Computed values

r2SCAN+rVV10 predicts that WSnS2Te2 (Cm) has a density of states within about 0.2 eV of the Fermi level of 0.327 states/eV per atom.
r²SCAN predicts that the (10$\bar{1}$0) face of hexagonal ZnCoZr (P$\bar{6}$2m) (17.6 Å film) has a work function of 3.7 eV.
vdW-DF-cx predicts that Ba2SrAg (R3m) has a density of states within about 0.4 eV of the Fermi level of 0.897 states/eV per atom.
r²SCAN predicts that the (110) surface of chalcopyrite GaAlAs2 (I-42d) (6.0 Å film) has an ionization potential of 5.5 eV.